compound  symmetry  method  result
TiPtBa<sub>2</sub>O<sub>6</sub>  Fm-3m  r²SCAN shifted to the HSE06 gap  optical absorption coefficient for vertical transitions at a wavelength of 589 nm 0.00 per μm; ideal PCE at 0.5 μm absorber thickness (direct transitions only) 9.1 %
CsCmTe<sub>4</sub>  P4/nbm  HSE06  calculated minimum direct band gap 0.99 eV; calculated electronic band gap E<sub>g</sub> with SOC included 0.74 eV
SrPd2Ge2  I4/mmm  r²SCAN  CIELAB lightness 75; a* coordinate in CIELAB color space 5; b* value 17; chroma (C*<sub>ab</sub>) 18
NbLa<sub>6</sub>O<sub>12</sub>  R-3  r²SCAN  number of 2p electrons per oxygen atom in filled states 4.7; occupied O 2p band centre relative to E<sub>F</sub> -1.41 eV
Rb2BiNpSe4  P2/m  HSE06  calculated minimum direct band gap 1.93 eV
PbAs2Se4  R-3m  r²SCAN+rVV10 shifted to the HSE06 gap  ordinary index n<sub>o</sub> at 589 nm (E ⊥ c) 7.18; refractive index n in the crystallographic c direction at λ = 589 nm 6.33
Pd14InGa  P4/mmm  r²SCAN  number of 4d electrons per palladium atom in filled states 9.3; occupied Pd 4d band centre relative to E<sub>F</sub> -2.53 eV; number of 5s electrons per indium atom in filled states 1.1; occupied In 5s band centre relative to E<sub>F</sub> -6.44 eV; number of 5p electrons per indium atom in filled states 1.9; occupied In 5p band centre relative to E<sub>F</sub> -3.84 eV
Pd<sub>4</sub>Sr<sub>3</sub>Si<sub>2</sub>  C2/m  r²SCAN  ρλ figure of merit along the worst transport axis 102 ×10⁻¹⁶ Ω m²